Calculated properties

orthorhombic MoOs$_3$ [Pmmn], +0.75% biaxial strain in the (100) plane by DFT (r2SCAN) => electronic density of states near the Fermi level (within about 0.2 eV) 0.749 states/eV per atom, energy relative to the unstrained structure 3.698 meV per atom, mean biaxial stress (tension positive) 5.379 GPa
tetragonal Y$_3$ZrRh$_4$ [P4/mmm], +2% biaxial strain in the (001) plane by SCAN => electronic density of states near the Fermi level (within about 0.2 eV) 0.572 states/eV per atom
hexagonal scandium monotelluride (ScTe) [P6$_3$/mmc] by WC => electronic density of states near the Fermi level (within about 0.2 eV) 0.612 states/eV per atom
tetragonal Y$_2$Pd$_3$ZnSi$_4$ [P$\bar{4}$m2] by DFT (LDA) => electronic density of states near the Fermi level (within about 0.2 eV) 0.295 states/eV per atom
trigonal Ni$_2$Co$_4$Al$_3$ [P$\bar{3}$m1] by DFT-PBEsol => electronic density of states near the Fermi level (within about 0.2 eV) 1.214 states/eV per atom, degree of spin polarisation around E$_F$ -62.60 %, Voigt–Reuss–Hill shear modulus 49.47 GPa, aggregate Young's modulus Y (VRH) 136.3 GPa, elastic constant C$_{11}$ 336.8 GPa, elastic constant C$_{12}$ 125.3 GPa
orthorhombic NiPdSn$_8$ [C222] by DFT-PBEsol => electronic density of states near the Fermi level (within about 0.2 eV) 0.348 states/eV per atom
hexagonal Pt$_3$Ge [P6$_3$/mmc] by hybrid DFT (HSE06) => electronic density of states near the Fermi level (within about 0.2 eV) 0.378 states/eV per atom
orthorhombic CuZnO$_2$ [Pmmn] by DFT (r2SCAN) => electronic density of states near the Fermi level (within about 0.2 eV) 0.699 states/eV per atom
tetragonal TiTa$_4$W$_5$ [P4/mmm] by v2-sregTM => electronic density of states near the Fermi level (within about 0.2 eV) 0.934 states/eV per atom
tetragonal indium monobismuthide (InBi) [P4/nmm] by DFT (LDA) (remark: doubtful) => electronic density of states near the Fermi level (within about 0.2 eV) 0.273 states/eV per atom, Fermi-surface average of v$_F$ 5.940 10⁵ m/s
orthorhombic Fe$_2$CoNi$_4$ [Imm2] by DFT (r2SCAN) => electronic density of states near the Fermi level (within about 0.2 eV) 0.782 states/eV per atom, degree of spin polarisation around E$_F$ -64.53 %, largest atomic spin magnetic moment 3.029 μ_B
cubic Ti$_3$Sn [Pm$\bar{3}$m], -0.8% biaxial strain in the (001) plane by HSE12s (remark: doubtful: the average over energy may be far from the value at the Fermi level itself, and can even change the other way) => electronic density of states near the Fermi level (within about 0.2 eV) 0.857 states/eV per atom
tetragonal KCu$_4$S$_3$ [P4/mmm], +2% biaxial strain in the (001) plane by MS-PBEl => electronic density of states near the Fermi level (within about 0.2 eV) 0.508 states/eV per atom
SnTiSSe3 [Pm] by rev-vdW-DF2 => electronic density of states near the Fermi level (within about 0.2 eV) 0.280 states/eV per atom
monoclinic GaHfZr$_2$N$_4$ [P2/m], on the lattice of ScHfZr2N4 by hybrid DFT (HSE06) => electronic density of states near the Fermi level (within about 0.2 eV) 0.260 states/eV per atom
tetragonal Hf$_2$MnFeIr$_2$Al$_2$ [P$\bar{4}$m2] by rVV10 => electronic density of states near the Fermi level (within about 0.2 eV) 0.666 states/eV per atom, degree of spin polarisation around E$_F$ -85.26 %, Voigt–Reuss–Hill shear modulus 84.57 GPa, aggregate Young's modulus Y (VRH) 221.3 GPa, elastic constant C$_{11}$ 315.6 GPa, elastic constant C$_{12}$ 115.7 GPa
CeBiTe [P4/nmm], -4.5% biaxial strain in the (100) plane by DFT-PBEsol (remark: doubtful) => electronic density of states near the Fermi level (within about 0.2 eV) 2.905 states/eV per atom
cubic FeNi$_3$S$_4$ [P$\bar{4}$3m] by DFT-PBEsol => electronic density of states near the Fermi level (within about 0.2 eV) 0.581 states/eV per atom, degree of spin polarisation around E$_F$ 50.05 %, Voigt–Reuss–Hill shear modulus 28.33 GPa, aggregate Young's modulus Y (VRH) 72.40 GPa, elastic constant C$_{11}$ 105.5 GPa, elastic constant C$_{12}$ 28.68 GPa
cubic Ir$_2$Si [Fm$\bar{3}$m] by vdW-DF-cx => electronic density of states near the Fermi level (within about 0.2 eV) 0.843 states/eV per atom, Fermi-surface average of v$_F$ 6.413 10⁵ m/s, Voigt–Reuss–Hill shear modulus 63.15 GPa, aggregate Young's modulus Y (VRH) 176.1 GPa, polycrystalline Poisson's ratio ν (Hill average) 0.395, polycrystalline longitudinal sound velocity 4.852 km/s
orthorhombic CrOs$_3$ [Pmmn] by r2SCAN+rVV10 => electronic density of states near the Fermi level (within about 0.2 eV) 0.761 states/eV per atom
rhombohedral SrMg$_2$Au$_2$Al$_2$ [R$\bar{3}$m] by optB88-vdW => electronic density of states near the Fermi level (within about 0.2 eV) 0.521 states/eV per atom
tetragonal Nb$_3$B$_2$ [P4/mbm], +2.4% biaxial strain in the (001) plane, other dimensions held by BEEF-vdW => electronic density of states near the Fermi level (within about 0.2 eV) 0.289 states/eV per atom
orthorhombic Ta$_4$IrCu$_3$ [Pmmm], +2.25% uniaxial strain along [010] by DFT (LDA) => electronic density of states near the Fermi level (within about 0.2 eV) 0.739 states/eV per atom
tetragonal CaLaFe$_4$Si$_4$ [P4/mmm], on the lattice of CaLaFe4Ge4 by PBEsol+SOC => electronic density of states near the Fermi level (within about 0.2 eV) 0.916 states/eV per atom
trigonal BaMgCu$_2$P$_2$ [P$\bar{3}$m1] by v2-sregTM => electronic density of states near the Fermi level (within about 0.2 eV) 0.109 states/eV per atom
trigonal Pd$_3$SnSSe$_4$ [P3m1] by DFT (LDA) => electronic density of states near the Fermi level (within about 0.2 eV) 0.423 states/eV per atom
Nb4Mn3Fe [Pmmm], +1.6% biaxial strain in the (010) plane, other dimensions held by DFT-PBEsol => electronic density of states near the Fermi level (within about 0.2 eV) 0.646 states/eV per atom, degree of spin polarisation around E$_F$ 44.61 %, largest atomic spin magnetic moment 0.981 μ_B, energy relative to the unstrained structure 10.56 meV per atom, mean biaxial stress (tension positive) 7.690 GPa
NbMoCo [I4mm] by DFT (LDA) => electronic density of states near the Fermi level (within about 0.2 eV) 1.030 states/eV per atom, Fermi-surface average of v$_F$ 3.613 10⁵ m/s
tetragonal Ag$_3$In [I4/mmm], +0.8% uniaxial strain along [001] by DFT-PBEsol => electronic density of states near the Fermi level (within about 0.2 eV) 0.296 states/eV per atom, Fermi-surface average of v$_F$ 12.39 10⁵ m/s, energy relative to the unstrained structure 0.249 meV per atom, uniaxial stress (+ tensile, − compressive) 0.293 GPa
orthorhombic Cu$_3$In$_2$Sb [Amm2] by DFT (LDA) => electronic density of states near the Fermi level (within about 0.2 eV) 0.343 states/eV per atom
tetragonal Mn$_2$Fe$_5$Ni [P4mm] by DFT (r2SCAN) => electronic density of states near the Fermi level (within about 0.2 eV) 0.694 states/eV per atom, degree of spin polarisation around E$_F$ -53.34 %, largest atomic spin magnetic moment 3.354 μ_B
monoclinic TiNbGe$_2$Si$_2$ [C2] by DFT (r2SCAN) => electronic density of states near the Fermi level (within about 0.2 eV) 0.276 states/eV per atom